Simulation summary

Calculations on LiMgAgZn (space group F-43m, no. 216) with DFT (r2SCAN) yield a formation energy of -0.18 eV/atom.
With DFT (r2SCAN), we obtain for Hf2MoB2 (space group Cmmm, no. 65) a formation energy of -0.61 eV/atom.
Calculations on KTi2N3 (space group P-3m1, no. 164) with DFT (PBEsol) yield a formation energy of -1.31 eV/atom.
Calculations on Li2SrMg2P (space group Cmcm, no. 63) with DFT (r2SCAN) yield a formation energy of -0.52 eV/atom.